DFT results

ωB97X-D3(BJ) predicts that gaseous Ir(C2H5)(acac)I(CO)2 (acac: acetylacetonate) has a permanent electric dipole moment (μ) of 5.03 D.